DFT-PBEsol run on tetragonal potassium dichloroargentate (P4/mmm) finished: lowest q = 0 optical phonon frequency ν_opt (minus sign if imaginary) = -48.71 cm^-1
PET-OMat-S (machine-learned potential) run on rhombohedral PdNiSi4 (R-3m) (remark: doubtful: it relaxed to a cell whose proportions differ from the given one's by over 8%) finished: arithmetic mean of the Voigt and Reuss shear moduli = 32.08 GPa, modulus of elasticity (Hill average) = 89.05 GPa, c11 = 184.8 GPa, c12 = 113.6 GPa, c13 = 104.2 GPa, c33 = 178.2 GPa
DFT-PBEsol run on hexagonal ordered Co2Ge0.5Si0.5 (P-6m2) finished: crystal density = 8.695 g/cm3, mean NN distance = 2.300 Å, cell parameter a = 3.898 Å, unit-cell edge length c = 4.882 Å, average first-shell bond length around the Co site = 2.504 Å
DFT-PBE run on monoclinic Zr3Si3N8 (Pm) finished: average volume per atom = 13.8 A^3/atom
PET-OMAD-S (machine-learned potential) run on monoclinic TeSe5 (C2), +0.5% biaxial strain in the (010) plane finished: average volume per atom = 25.4 A^3/atom
DFT-PBEsol run on cubic PdCuPtSn (F-43m) finished: electronic density of states near the Fermi level (within about 0.2 eV) = 0.416 states/eV per atom, average band velocity magnitude at EF = 8.446 10⁵ m/s
DFT-PBE run on rhombohedral sodium niobate (R3m), +3.6% biaxial strain in the (11-20) plane, other dimensions held finished: theoretical VBM–CBM gap = 2.75 eV [measured: unstrained NaNbO3 (perovskite, Pbcm): band gap = 3.3 eV]
RPBE run on NbN (Fm-3m) finished: electronic density of states near the Fermi level (within about 0.2 eV) = 0.462 states/eV per atom, average band velocity magnitude at EF = 8.530 10⁵ m/s
HSE06@PBE run on YLuAl2O6 (R3) finished: theoretical direct gap Eg,dir = 6.244 eV
DFT-PBEsol run on CuO2 (Fd-3m), -1% biaxial strain in the (001) plane finished: electronic density of states near the Fermi level (within about 0.4 eV) = 1.088 states/eV per atom, maximum spin magnetic moment on a single atom = 0.000 μ_B
LAK run on trigonal Ti2Nb3WN6 (P3m1) finished: theoretical VBM–CBM gap = 0.00 eV
rVV10 run on rhombohedral ScGeSbTe4 (R3m), -1% biaxial strain in the (0001) plane finished: strain energy Es = 1.379 meV/atom, direction-averaged in-plane stress σip (positive for tension) = -0.707 GPa
DFT-PBEsol run on SnAl2 (I4/mmm), on the lattice of GaAl2 finished: electronic density of states near the Fermi level (within about 0.2 eV) = 0.408 states/eV per atom
DFT-PBE run on hexagonal ScTaMn4 (P-6m2), +1.6% biaxial strain in the (0001) plane finished: electronic density of states near the Fermi level (within about 0.4 eV) = 1.305 states/eV per atom
PW91 run on In3PSb2 (P3m1) finished: electronic density of states near the Fermi level (within about 0.2 eV) = 0.054 states/eV per atom
DFT (LDA) run on orthorhombic Sc2PCl (Fmmm), at 6 GPa finished: electronic density of states near the Fermi level (within about 0.2 eV) = 0.551 states/eV per atom